First-principles data

Within MACE-MPA-0 (machine-learned potential), MgLaAlO4 in I4mm is found to have a cell volume per atom of 12.6 A^3/atom.